Task: estimate the HSE06 result for an adatom of Ti on free-standing monolayer MoS2 (2H) under 2% biaxial tension (remark: not checked against measurements).
Answer: neutral defect formation energy (hcp titanium reference) 1.60 eV

Q: What does rev-vdW-DF2 give for a neighbouring Nb_W + C_Se defect pair in a free-standing 2H-WSe2 monolayer (remark: a lower bound, as the guest's own compounds aren't counted; not checked against measurements)?
A: The formation energy when neutral (W-rich, with Nb from bcc Nb and C from graphite) is 1.47 eV and the formation energy when neutral (Se-rich, with Nb from bcc Nb and C from graphite) is 0.73 eV.